First-principles data

Formula	Space group	Case	Functional	Surface energy per unit area [J/m^2]
Co1 Si1 Zr1 (100) surface	Pnma	9.6 Å thick film	r²SCAN+rVV10	2.66